TaW<sub>2</sub>MoN<sub>4</sub>(11-20) surface in P3m1, 4.3 Å slab by r2SCAN → work function Φ 4.0 eV
half-Heusler ZrPdSn(110) surface, 8.9 Å slab by vdW-DF-cx → work function Φ 4.1 eV
AuCuSb<sub>2</sub>(10-10) surface in P-3m1, 14.8 Å slab by PBE+SOC → work function Φ 4.3 eV
CoNiAl<sub>2</sub>(001) surface in P2<sub>1</sub>, 13.7 Å slab by vdW-DF2 → work function Φ 4.4 eV
InAl<sub>2</sub>(10-10) surface in P-3m1, 8.0 Å slab by PBE+D3(BJ) → work function Φ 4.0 eV
WMoN2 in P-3m1, (10-10) surface, 9.8 Å film by PBE → work function Φ 4.4 eV
ZrVS4, sheet by PBE → work function Φ 5.8 eV
CaAg(010) surface in Cmcm, 22.8 Å slab by LDA → work function Φ 1.9 eV
B32 LiCd(111) surface, 15.5 Å slab by PBEsol → work function Φ 3.1 eV
TiNbCu2 in P2/m, (100) surface, 9.6 Å film by PW91 → work function Φ 3.8 eV
YNi, (001) surface slab, roughly 11 Å in thickness, outermost Ni sites occupied by Cr by PBE → work function Φ 3.2 eV
vanadium(IV) oxide (VO<sub>2</sub>), (100) surface slab, thickness t ≈ 9 Å by PBE → work function Φ 5.7 eV